Computed values

Hf2VN4 (P63/mmc) by r2SCAN meta-GGA (remark: the magnetic order is undecided) => magnetic moment 0.14 μ_B/atom
Pr8Ru4O19 (P-4) by r2SCAN meta-GGA => bulk modulus K 129 GPa
hexagonal titanium zinc germanide (Ti2Zn3Ge) (P6_3/mmc) by r2SCAN meta-GGA => calculated VBM–CBM gap 0.00 eV
monoclinic manganese iron germanide (Mn3Fe2Ge) (P2/c) by r2SCAN meta-GGA => G 56 GPa, modulus of elasticity in tension 144 GPa
Rh2O3 (R-3c) by HSE06 hybrid DFT => calculated VBM–CBM gap 2.53 eV [experiment: optical gap = 1.22 eV (corundum, 298 K, indirect, reflectance)]
orthorhombic intermetallic Ca2CuIn (Fmmm) by r2SCAN meta-GGA => atomic volume 25.8 Å3/atom
Ag2VO(P2O7) (P21/c) by a test of r2SCAN+U's magnetic order (no splitting calculated) (remark: not an altermagnet) => HSE06-calculated average altermagnetic (AM) splitting of opposite-spin bands 0.000 eV
tetragonal intermetallic Fe2Ni (I4/mmm), (101) face by DFT (PBEsol) => WF 4.54 eV